First-principles data

Within optB88-vdW//r²SCAN+rVV10, an inhibitor layer of ethanethiol (bound by EtSH + OH* → C2H5S* + H2O) on amorphous HfO2 with 6.7 OH/nm² (cell footprint 1.19 nm²) (remark: r2SCAN+rVV10 missed its lab check on layers' densities and losses; one patch of a glass that a learned potential made) is found to have a θ_sat, until sites run out or further molecules gain over 0.5 eV less than the first of 4.2 molecules per nm².
Within rev-vdW-DF2//r²SCAN+rVV10, an inhibitor layer of acetylacetone (enol) (bound by Hacac → C5H7O2* + ½ H2) on Cu(111) (clean surface) (cell footprint 1.48 nm²) (remark: r2SCAN+rVV10 missed its lab check on layers' densities and losses) is found to have a θ_sat, until sites run out or further molecules gain over 0.5 eV less than the first of 2.7 molecules per nm².
Within HSE06-D3(BJ)//r²SCAN+rVV10, an inhibitor layer of dichlorodimethylsilane (bound by SiMe2Cl2 + H* → SiC2H6Cl* + HCl) on amorphous SiO2 with 4.1 OH per nm² (1.45 nm² cell) (remark: r2SCAN+rVV10 missed its lab check on layers' densities and losses; one patch of a glass that a learned potential made; the slab has a lower form; this layer may not form) is found to have a θ_sat, until sites run out or further molecules gain over 0.7 eV less than the first of 2.8 molecules per nm².
An inhibitor layer of pyridine (bound by pyridine + H* → C5H6N*) on amorphous WO3 with 4.1 OH per nm² (a model of tungsten's native oxide) (1.46 nm² cell) was studied in ωB97M-V//r²SCAN+rVV10 (remark: r2SCAN+rVV10 missed its lab check on layers' densities and losses; one more molecule would fit; one patch of a glass that a learned potential made; this layer may not form), where its θ_sat, until sites run out or further molecules gain over 0.5 eV less than the first equals 2.0 molecules per nm².